r2SCAN run on amorphous InGaZnO4 with a low mass density of 5.24 g cm⁻³, In atom (bonded to 4 O at 2.04 to 2.10 Å), defect-free, quenched sample 8 (remark: such values missed their lab check, which had only other elements; a learned potential made the glass) finished: ¹¹⁵In quadrupolar coupling constant C_Q = -204 MHz, asymmetry η_Q of the quadrupole coupling tensor = 0.79